DFT results

With rVV10, we obtain for Pb2SSe [Amm2] a mean electron effective mass of 0.15 m_e.